4H-carborundum, B_Si–Mg_Si, 4H polytype, charge -1, C1 symmetry / PBEsol at r2SCAN's lattice (remark: the ground state's spin is unsure) / bond length B-C (the shortest at the defect) 1.663 Å